{"formula": "Co4IrZr", "sg": "F-43m, cubic", "case": "+1% uniaxial strain along [001]", "xc": "HISS", "magnetic moment per atom [μB/atom]": 1.49}